NaMg$_{4}$PAs$_{2}$ [P4/mmm]
functional: DFT-PBEsol
remark: doubtful: two programs disagree under PBEsol
lowest optical phonon at the zone centre (negative if imaginary): -26.32 cm⁻¹

Cs2PbF6 [P-3m1]
functional: PET-MAD-S 1.6 (machine-learned potential)
lowest optical phonon at the zone centre (negative if imaginary): 60.05 cm⁻¹

lithium hexafluorotantalate [C2/m], on the lattice of LiVF6
functional: DFT-PBEsol
lowest optical phonon at the zone centre (negative if imaginary): -42.55 cm⁻¹
mean electronic relative permittivity: 2.191
long-wavelength refractive index (mean over directions): 1.480

Y$_{3}$LiCu$_{2}$ [P4/mmm]
functional: DFT-PBEsol
lowest optical phonon at the zone centre (negative if imaginary): 65.67 cm⁻¹
resistivity from phonons at 300 K (in the basal plane): 28.23 μΩ cm
resistivity from phonons at 300 K (along c): 46.26 μΩ cm
electron-phonon coupling constant λ: 0.427
electrons' mean free path at 300 K: 4.603 nm